Computed values

Task: estimate the DFT (PBEsol) result for SrLi2Pt (Cmcm).
Answer: elastic Debye temperature θ$_{D}$ 204.0 K

Q: What does DFT (PBEsol) give for MnTaMoIr (F-43m)?
A: The elastic Debye temperature θ$_{D}$ is 370.0 K.

Q: What does r2SCAN meta-GGA give for Be2HgZnSeTe3 (Pmm2)?
A: The elastic Debye temperature θ$_{D}$ is 242.8 K.

Q: What does DFT (PBEsol) give for Ag7In (Fmmm)?
A: The elastic Debye temperature θ$_{D}$ is 221.2 K.

Q: What does r2SCAN meta-GGA give for AgCdAsS$_{4}$ (I$\bar{4}$)?
A: The elastic Debye temperature θ$_{D}$ is 183.2 K.

Q: What does r2SCAN meta-GGA give for ZrIn$_{3}$ (I4/mmm)?
A: The elastic Debye temperature θ$_{D}$ is 302.5 K.

Task: estimate the DFT (PBEsol) result for MgTaCo2 (Fm-3m).
Answer: elastic Debye temperature θ$_{D}$ 406.2 K

Task: estimate the DFT (PBEsol) result for NbIr2Co (Amm2).
Answer: elastic Debye temperature θ$_{D}$ 449.1 K

Task: estimate the r2SCAN meta-GGA result for Hf5Ir (C2/m) (on the lattice of Ta5Ir).
Answer: elastic Debye temperature θ$_{D}$ 246.2 K

Q: What does HSE06 hybrid DFT give for Ti3MoPb2 (Cmmm)?
A: The elastic Debye temperature θ$_{D}$ is 275.4 K.

Task: estimate the r2SCAN meta-GGA result for TiTaCr (Imma).
Answer: elastic Debye temperature θ$_{D}$ 335.8 K

Q: What does DFT (PBEsol) give for Mo$_{4}$Ru$_{5}$Ag (C2/m)?
A: The elastic Debye temperature θ$_{D}$ is 463.5 K.

Q: What does DFT (PBEsol) give for LaTiNi (Pnma)?
A: The elastic Debye temperature θ$_{D}$ is 181.3 K.

Q: What does DFT (PBEsol) give for KNa2AsO4 (I222) (on the lattice of KAg2AsO4)?
A: The elastic Debye temperature θ$_{D}$ is 357.5 K.

Q: What does DFT (PBEsol) give for Cd$_{3}$Zn$_{3}$SSe$_{5}$ (P3m1)?
A: The elastic Debye temperature θ$_{D}$ is 219.0 K.

Task: estimate the PET-MAD-S 1.6 (machine-learned potential) result for In5BSb6 (C222).
Answer: elastic Debye temperature θ$_{D}$ 216.6 K

Task: estimate the HSE06 hybrid DFT result for Zr$_{2}$BN (Cmcm).
Answer: elastic Debye temperature θ$_{D}$ 630.5 K

Task: estimate the DFT (PBEsol) result for AlIn$_{2}$N$_{2}$P (Imm2).
Answer: elastic Debye temperature θ$_{D}$ 408.9 K

Q: What does r2SCAN meta-GGA give for Bi$_{3}$AsS$_{3}$ (P2$_{1}$/m)?
A: The elastic Debye temperature θ$_{D}$ is 158.1 K.

Q: What does DFT (PBEsol) give for Pd$_{3}$Sb$_{2}$ (Ibam)?
A: The elastic Debye temperature θ$_{D}$ is 227.7 K.

Q: What does DFT (PBEsol) give for Li2HgSiSSe3 (Cm)?
A: The elastic Debye temperature θ$_{D}$ is 209.3 K.

Task: estimate the DFT (PBEsol) result for D022 ZrAl3 (I4/mmm).
Answer: elastic Debye temperature θ$_{D}$ 582.5 K

Task: estimate the DFT (PBEsol) result for Li$_{5}$HCl$_{4}$ (I4/mmm).
Answer: elastic Debye temperature θ$_{D}$ 463.9 K

Q: What does vdW-DF2 give for LiO$_{2}$Cl (Cmcm)?
A: The elastic Debye temperature θ$_{D}$ is 350.0 K.

Task: estimate the DFT (PBEsol) result for SiGe (P3m1).
Answer: elastic Debye temperature θ$_{D}$ 451.9 K

Q: What does DFT (PBEsol) give for NbFe$_{3}$ (Pm$\bar{3}$m) (using the VFe$_{3}$ cell parameters)?
A: The elastic Debye temperature θ$_{D}$ is 561.1 K.

Q: What does DFT (PBEsol) give for CaSn$_{2}$Te$_{3}$ (Immm)?
A: The elastic Debye temperature θ$_{D}$ is 219.6 K.

Q: What does DFT (PBEsol) give for GaAl$_{3}$P$_{3}$As (R3m) (using the GaAl$_{3}$P$_{3}$Sb cell parameters)?
A: The elastic Debye temperature θ$_{D}$ is 451.1 K.

Q: What does HSE06 hybrid DFT give for La$_{2}$S$_{2}$HF (P$\bar{6}$m2) (using the La$_{2}$Se$_{2}$HF cell parameters)?
A: The elastic Debye temperature θ$_{D}$ is 332.9 K.

Q: What does SevenNet-l3i5 (machine-learned potential) give for Mg4Ta2O9 (P3)?
A: The elastic Debye temperature θ$_{D}$ is 386.6 K.

Task: estimate the BEEF-vdW result for lithium ytterbium sulfide (R$\bar{3}$m).
Answer: elastic Debye temperature θ$_{D}$ 308.8 K

Task: estimate the DFT (PBEsol) result for La$_{3}$AgO$_{6}$ (P2/m) (using the La$_{3}$CuO$_{6}$ cell parameters).
Answer: elastic Debye temperature θ$_{D}$ 388.3 K